crystal, symmetry, case, method, remark, result
Heusler AlRu2Ti, Fm-3m, "neutral Ti-on-Ru antisite defect (Ti(Ru)), 32-atom cell", rev-vdW-DF2, doubtful, density of electronic states g(E) within roughly 0.4 eV on either side of the Fermi level 0.613 states/eV per atom
Fe4SbAs, P4mm, -, DFT (PBEsol), -, density of electronic states g(E) within roughly 0.4 eV on either side of the Fermi level 1.006 states/eV per atom; degree of spin polarisation around E_F -37.93 %; largest local spin magnetic moment μ_spin 2.482 μ_B
SnZnAg6, Pmm2, -, SCAN, -, density of electronic states g(E) within roughly 0.4 eV on either side of the Fermi level 0.277 states/eV per atom
delta′-Ti2N, I41/amd, "O substituting for N, 1 in 10", r2SCAN meta-GGA, -, density of electronic states g(E) within roughly 0.4 eV on either side of the Fermi level 0.459 states/eV per atom
body-centered cubic potassium, -, -, PW91, -, density of electronic states g(E) within roughly 0.4 eV on either side of the Fermi level 0.775 states/eV per atom
ZrTiSi4, F222, "Hf substituting for Zr, 1 in 6", DFT (PBEsol), -, density of electronic states g(E) within roughly 0.4 eV on either side of the Fermi level 0.360 states/eV per atom
fluorite-type CuAl2, Fm-3m, "neutral Cu monovacancy (V(Cu)), 24-atom cell", SCAN, -, density of electronic states g(E) within roughly 0.4 eV on either side of the Fermi level 0.284 states/eV per atom
Al3NPSb, Cm, "neutral P interstitial (P(i)), 36-atom cell", DFT (PBEsol), -, density of electronic states g(E) within roughly 0.4 eV on either side of the Fermi level 0.154 states/eV per atom
beta-tin silicon, I4_1/amd, "(001) surface plane, 7.9 Å film", DFT (PBEsol), -, density of electronic states g(E) within roughly 0.4 eV on either side of the Fermi level 0.403 states/eV per atom
MoW3GeSi7, Pm, -, r2SCAN meta-GGA, -, density of electronic states g(E) within roughly 0.4 eV on either side of the Fermi level 0.107 states/eV per atom
SrFe4Sb12, Im-3, "Ru substituting for Fe, 12.5% Ru", DFT (PBE), doubtful, density of electronic states g(E) within roughly 0.4 eV on either side of the Fermi level 0.513 states/eV per atom; degree of spin polarisation around E_F -60.56 %
NiCoSi4, Pmmn, -, LAK, -, density of electronic states g(E) within roughly 0.4 eV on either side of the Fermi level 0.177 states/eV per atom